| Formula | Symmetry | System | Theory | Calculated highest occupied to lowest unoccupied eigenvalue gap [eV] |
|---|---|---|---|---|
| K5AuI4 | I4/mmm | neutral K vacancy (next to 6 I), 30-atom cell | RS-DDH | 0.000 |